Calculated properties

single F atom on clean rutile-phase SnO2(110), coverage 0.78 per nm²
functional: r2SCAN+rVV10
remark: the gap nearly closes, so it's sensitive to the cell and method
distortion energy of the surface on adsorption: 0.77 eV
interaction energy between the deformed adsorbate and the deformed surface: -3.37 eV
E_c^nl contribution to E_ads: -0.09 eV
ΔZPE_ads: 0.05 eV
highest harmonic wavenumber of the adsorbate: 602 cm^-1